* Co₂LiO₄ in I4₁/amd: r2SCAN+U ΔEf -1.40 eV atom⁻¹
* Pd₂NiH in P3̄m1: r²SCAN ΔEf 0.03 eV atom⁻¹
* Ti₂LiO₃ in Immm: r²SCAN ΔEf -2.81 eV atom⁻¹
* Ca₄Sr₂N₃ in C2/m: r2SCAN+rVV10 ΔEf -0.84 eV atom⁻¹